Calculated properties

According to HSEsol, sulvanite NbCu3Te4 has a computed least direct gap of 2.04 eV, a computed band gap with spin-orbit coupling of 1.44 eV, a density of 6.39 g/cm³ and an energy above competing phases of -68 meV/atom.
At the r2SCAN level, TaNiO4 (P2, no. 3) shows a computed band gap of 0.50 eV.
According to HSE06, GaMg3N3 (R3m, no. 160) has a computed least direct gap of 2.47 eV, a density of 3.63 g/cm³ and an energy above competing phases of 50 meV/atom.
At the r2SCAN+U level, MoCoLa2O6 (P21/c, no. 14) shows a volume of 12.9 Å³ per atom.